Calculated properties

With PBEsol+DMFT, we obtain for MgLa2FeSe5S (space group P1) a largest lasting moment of a d shell in the paramagnet of 1.410 μB, a largest instantaneous moment of a d shell of 1.957 μB and a mass enhancement of the quasiparticles of 2.775.

With OFR2, we obtain for Zr2AuAg (space group P4/mmm) a density of states within about 0.2 eV of the Fermi level of 1.132 states/eV per atom and a mean Fermi velocity of 4.350 10⁵ m/s.

With HISS, we obtain for the (111) surface of Ti2Rh6B (space group Fm-3m) (18.0 Å film) a work function of 5.1 eV.

Calculations on Sr4NiPd3In4 (space group Pm) with SevenNet-l3i5 (machine-learned potential) yield a volume of 25 Å³ per atom.